Calculated properties

scalar-relativistic CCSD(T) predicts that an isolated pair of neutral Rb and Pb atoms (lowest electronic state found, relative to the separate atoms) (remark: not checked against measurements; lacks spin-orbit coupling, which matters here) has an energy relative to the separated atoms at R = 1.8 Å of 15.13 eV, an energy relative to the separated atoms at R = 2 Å of 7.735 eV, an energy relative to the separated atoms at R = 2.2 Å of 3.912 eV, an energy relative to the separated atoms at R = 2.4 Å of 1.720 eV, an energy relative to the separated atoms at R = 2.6 Å of 0.289 eV and an energy relative to the separated atoms at R = 2.8 Å of -0.525 eV.
scalar-relativistic r2SCAN gives an isolated neutral B–Au atom pair (lowest state found, referenced to the free atoms) (remark: not checked against measurements) an energy relative to the separated atoms at R = 1.1 Å of 23.87 eV, an energy relative to the separated atoms at R = 1.2 Å of 12.84 eV, an energy relative to the separated atoms at R = 1.3 Å of 5.944 eV, an energy relative to the separated atoms at R = 1.4 Å of 1.631 eV, an energy relative to the separated atoms at R = 1.5 Å of -1.026 eV and an energy relative to the separated atoms at R = 1.6 Å of -2.603 eV.
scalar-relativistic ωB97M-V gives an isolated neutral Li–Pt atom pair (lowest state found, referenced to the free atoms) (remark: not checked against measurements) an energy relative to the separated atoms at R = 0.125 Å of 9659.0 eV, an energy relative to the separated atoms at R = 0.15 Å of 6858.8 eV, an energy relative to the separated atoms at R = 0.2 Å of 3786.3 eV, an energy relative to the separated atoms at R = 0.25 Å of 2313.2 eV, an energy relative to the separated atoms at R = 0.3 Å of 1519.1 eV and an energy relative to the separated atoms at R = 0.35 Å of 1039.8 eV.
scalar-relativistic LDA gives an isolated pair of neutral S and Mn atoms (lowest electronic state found, relative to the separate atoms) (remark: not checked against measurements) an energy relative to the separated atoms at R = 0.2 Å of 7666.7 eV, an energy relative to the separated atoms at R = 0.25 Å of 4881.1 eV, an energy relative to the separated atoms at R = 0.3 Å of 3193.3 eV, an energy relative to the separated atoms at R = 0.35 Å of 2169.3 eV, an energy relative to the separated atoms at R = 0.4 Å of 1521.4 eV and an energy relative to the separated atoms at R = 0.45 Å of 1093.2 eV.
scalar-relativistic CCSD(T) predicts that an isolated pair of neutral Sc and Os atoms (lowest electronic state found, relative to the separate atoms) (remark: not checked against measurements; lacks spin-orbit coupling, which matters here) has an energy relative to the separated atoms at R = 1 Å of 130.8 eV, an energy relative to the separated atoms at R = 1.1 Å of 77.94 eV, an energy relative to the separated atoms at R = 1.2 Å of 45.56 eV, an energy relative to the separated atoms at R = 1.3 Å of 25.38 eV, an energy relative to the separated atoms at R = 1.4 Å of 12.94 eV and an energy relative to the separated atoms at R = 1.5 Å of 5.504 eV.
scalar-relativistic Hartree-Fock predicts that an isolated pair of neutral Xe and Tl atoms (lowest electronic state found, relative to the separate atoms) (remark: not checked against measurements) has an energy relative to the separated atoms at R = 0.9 Å of 611.7 eV, an energy relative to the separated atoms at R = 1 Å of 391.2 eV and an energy relative to the separated atoms at R = 1.1 Å of 253.5 eV.
scalar-relativistic r2SCAN predicts that an isolated neutral N–Ag atom pair (lowest state found, referenced to the free atoms) (remark: not checked against measurements) has an energy relative to the separated atoms at R = 0.45 Å of 916.0 eV, an energy relative to the separated atoms at R = 0.5 Å of 680.3 eV, an energy relative to the separated atoms at R = 0.6 Å of 373.3 eV, an energy relative to the separated atoms at R = 0.7 Å of 208.1 eV, an energy relative to the separated atoms at R = 0.8 Å of 120.3 eV and an energy relative to the separated atoms at R = 0.9 Å of 71.87 eV.
scalar-relativistic LDA gives an isolated neutral Ca–Pb atom pair (lowest state found, referenced to the free atoms) (remark: not checked against measurements) an energy relative to the separated atoms at R = 0.7 Å of 745.0 eV, an energy relative to the separated atoms at R = 0.8 Å of 452.9 eV and an energy relative to the separated atoms at R = 0.9 Å of 287.8 eV.
scalar-relativistic Hartree-Fock predicts that an isolated pair of neutral Cr and Tl atoms (lowest electronic state found, relative to the separate atoms) (remark: not checked against measurements; lacks spin-orbit coupling, which matters here) has an energy relative to the separated atoms at R = 1 Å of 187.0 eV, an energy relative to the separated atoms at R = 1.1 Å of 125.7 eV, an energy relative to the separated atoms at R = 1.2 Å of 85.53 eV, an energy relative to the separated atoms at R = 1.3 Å of 58.14 eV, an energy relative to the separated atoms at R = 1.4 Å of 39.91 eV and an energy relative to the separated atoms at R = 1.5 Å of 27.55 eV.
scalar-relativistic LDA predicts that an isolated neutral Be–Si atom pair (lowest state found, referenced to the free atoms) (remark: not checked against measurements) has an energy relative to the separated atoms at R = 0.6 Å of 109.2 eV, an energy relative to the separated atoms at R = 0.7 Å of 66.89 eV, an energy relative to the separated atoms at R = 0.8 Å of 43.42 eV, an energy relative to the separated atoms at R = 0.9 Å of 29.56 eV, an energy relative to the separated atoms at R = 1 Å of 20.69 eV and an energy relative to the separated atoms at R = 1.1 Å of 14.57 eV.
scalar-relativistic Hartree-Fock gives an isolated pair of neutral B and Te atoms (lowest electronic state found, relative to the separate atoms) (remark: not checked against measurements) an energy relative to the separated atoms at R = 0.45 Å of 778.0 eV, an energy relative to the separated atoms at R = 0.5 Å of 587.1 eV, an energy relative to the separated atoms at R = 0.6 Å of 340.8 eV, an energy relative to the separated atoms at R = 0.7 Å of 204.9 eV, an energy relative to the separated atoms at R = 0.8 Å of 128.9 eV and an energy relative to the separated atoms at R = 0.9 Å of 84.10 eV.
scalar-relativistic ωB97M-V predicts that an isolated pair of neutral Au atoms (lowest electronic state found, relative to the separate atoms) (remark: not checked against measurements) has an energy relative to the separated atoms at R = 1.6 Å of 25.49 eV, an energy relative to the separated atoms at R = 1.8 Å of 8.928 eV, an energy relative to the separated atoms at R = 2 Å of 1.785 eV, an energy relative to the separated atoms at R = 2.2 Å of -1.044 eV and an energy relative to the separated atoms at R = 2.4 Å of -1.934 eV.
scalar-relativistic MP2 predicts that an isolated neutral Co–Tl atom pair (lowest state found, referenced to the free atoms) (remark: not checked against measurements; lacks spin-orbit coupling, which matters here; less sure, as one determinant describes the pair poorly) has an energy relative to the separated atoms at R = 1.3 Å of 50.05 eV and an energy relative to the separated atoms at R = 1.4 Å of 31.38 eV.
scalar-relativistic MP2 gives an isolated neutral Cl–Ni atom pair (lowest state found, referenced to the free atoms) (remark: not checked against measurements) an energy relative to the separated atoms at R = 1.1 Å of 33.77 eV, an energy relative to the separated atoms at R = 1.2 Å of 19.98 eV, an energy relative to the separated atoms at R = 1.3 Å of 10.99 eV, an energy relative to the separated atoms at R = 1.4 Å of 5.255 eV, an energy relative to the separated atoms at R = 1.5 Å of 1.391 eV and an energy relative to the separated atoms at R = 1.6 Å of -1.085 eV.
scalar-relativistic LDA predicts that an isolated pair of neutral Ar and Pb atoms (lowest electronic state found, relative to the separate atoms) (remark: not checked against measurements; lacks spin-orbit coupling, which matters here) has an energy relative to the separated atoms at R = 1 Å of 178.8 eV, an energy relative to the separated atoms at R = 1.1 Å of 120.4 eV, an energy relative to the separated atoms at R = 1.2 Å of 82.16 eV, an energy relative to the separated atoms at R = 1.3 Å of 56.40 eV, an energy relative to the separated atoms at R = 1.4 Å of 38.78 eV and an energy relative to the separated atoms at R = 1.5 Å of 26.65 eV.
scalar-relativistic MP2 gives an isolated neutral Ca–Se atom pair (lowest state found, referenced to the free atoms) (remark: not checked against measurements) an energy relative to the separated atoms at R = 0.4 Å of 2419.0 eV, an energy relative to the separated atoms at R = 0.45 Å of 1732.0 eV, an energy relative to the separated atoms at R = 0.5 Å of 1243.2 eV, an energy relative to the separated atoms at R = 0.6 Å of 693.8 eV, an energy relative to the separated atoms at R = 0.7 Å of 425.5 eV and an energy relative to the separated atoms at R = 0.8 Å of 275.7 eV.